| compound | space group | case | theory | remark | theoretical band gap [eV] |
|---|---|---|---|---|---|
| HfNI | P4/nmm | on the lattice of ThNI | rVV10 | doubtful: two programs disagree under rVV10 | 1.07 |